Simulation summary

| crystal | space group | case | method | surface energy [J/m2] |
|---|---|---|---|---|
| orthorhombic lanthanum cobaltite (LaCoO₃) | Pnma | (100) surface, outermost layer O, subsurface LaCoO | r²SCAN | 1.55 |
| monoclinic Sc₆Sb₅Se | C2/m | (101̄) surface, outermost layer Sc₆Sb₅Se, subsurface Sc₆Sb₅Se | r²SCAN | 0.54 |
| TiSe3 | P21/m | (100) surface, ending in Se over Ti | r²SCAN+rVV10 | 0.31 |
| orthorhombic SnBaS₃ | Pnma | (001) surface, outermost layer a half layer of S, subsurface Sn, S, Ba, S, S, Ba, S, Sn and 2 S | r²SCAN+rVV10 | 0.69 |
| tetragonal ordered Mg₀.₂Hg₀.₈S | I4̄m2 | (100) surface, outermost layer MgHg₄S₅, subsurface MgHg₄S₅ | r²SCAN+rVV10 | 0.44 |
| orthorhombic titanium digermanide (TiGe₂) | Cmcm | (010) surface, outermost layer Ge, subsurface Ti | r²SCAN | 1.25 |
| ZnBeSe2 | Pmc21 | (110) surface, ending in ZnBeSe2 over ZnBeSe2 | r²SCAN | 0.40 |
| cementite-type Cr₃C | - | (010) surface, outermost layer Cr, subsurface CrC | r²SCAN | 2.58 |
| hexagonal PdBaNaH₃ | P6₃/mmc | (101̄0) surface, outermost layer BaPdH, subsurface 2 H | r²SCAN | 0.55 |
| hexagonal YRbTe₂ | P6₃/mmc | (101̄1) surface, outermost layer a half layer of Y, subsurface Rb | r²SCAN+rVV10 | 0.62 |
| hexagonal zirconium monoxide | P6̄2m | (101̄0) surface, outermost layer O, subsurface Zr | r²SCAN | 2.09 |
| KPb2Br5 | I4/mcm | (112) surface, ending in half a plane of Br over half a plane of K2Pb2, Br, half a plane of Br and Pb | r²SCAN+rVV10 | 0.30 |